Compound  System  Method  Remark  Result
InGaZnO₄ with an amorphous structure  O atom (neighbours Ga at 1.86 Å (which has 3 O), Ga at 1.86 Å (4 O), In at 2.33 Å (5 O), Zn at 2.45 Å (5 O); 2.56 Å from the defect) at an O vacancy (charge +1; the missing O was bonded to 2 In and 1 Ga; nearest metals In at 1.7 Å, Ga at 1.9 Å, In at 2.3 Å, Ga at 3.7 Å and Ga at 3.7 Å)  r²SCAN  not checked against measurements; a learned potential made the glass; this form is never the stable one in HSE06  isotropic ¹⁷O hyperfine coupling -55.6 MHz; principal ¹⁷O hyperfine value (smallest in size) -46.3 MHz; principal ¹⁷O hyperfine value (middle in size) -46.5 MHz; principal ¹⁷O hyperfine value (largest in size) -73.8 MHz
a-SiO₂ slab with 4.1 surface OH per nm²  full inhibitor layer of isopropanol (bound by iPrOH → C3H7O* + H*, opening a bond of the surface), 1.45 nm² surface unit cell, packing density 1.4 molecules/nm²  r2SCAN+rVV10  one more molecule would fit; one patch of a glass that a learned potential made; sensitive to the site; the slab has a lower form; this layer may not form  fraction of the surface covered by the molecules' van der Waals spheres 0.33; diameter of the widest opening 7.3 Å; mean height of the molecules' top atoms above the surface 3.8 Å